Calculated properties

crystal; case; functional; remark; out-of-plane polar cation-anion offset in cation plane 1 [Å]; out-of-plane polar cation-anion offset in cation plane 2 [Å]; out-of-plane polar cation-anion offset in cation plane 3 [Å]; out-of-plane polar cation-anion offset in cation plane 4 [Å]; out-of-plane polar cation-anion offset in cation plane 5 [Å]; out-of-plane polar cation-anion offset in cation plane 6 [Å]
a shorted capacitor of wurtzite Al0.86B0.14N (0001) between Si-ended CoSi2(111) electrodes; 8 cation planes thick, ordered alloy with zigzag chains of the rarer cation, fluorite-type CoSi2 strained to fit the film, abrupt single-domain model, planes counted from the interface that the polarization points away from; r2SCAN+rVV10; "not checked against measurements; the electrode is strained by up to 7.1%; an electrode reconstructed"; 0.54; 0.56; 0.56; 0.56; 0.56; 0.56
shorted capacitor of wurtzite Al0.67Sc0.33N (0001) on Mo(110) and under Ti-ended TiN(111); 8 cation planes thick, ordered alloy with zigzag chains of the rarer cation, bcc Mo and rock-salt TiN strained to fit the film, abrupt single-domain model, polarized away from the top interface, planes counted from the interface that the polarization points away from; r2SCAN+rVV10; "not checked against measurements; the top electrode is strained by up to 5.6%"; 0.62; 0.52; 0.53; 0.53; 0.53; 0.53
shorted capacitor of wurtzite Al0.67Sc0.33N (0001) on Ti-ended TiN(111) and under W(110); 8 cation planes thick, ordered alloy with zigzag chains of the rarer cation, rock-salt TiN and bcc W strained to fit the film, abrupt single-domain model, polarized away from the top interface, planes counted from the interface that the polarization points away from; r2SCAN+rVV10; "not checked against measurements; the bottom electrode is strained by up to 5.6%"; 0.55; 0.53; 0.53; 0.53; 0.53; 0.53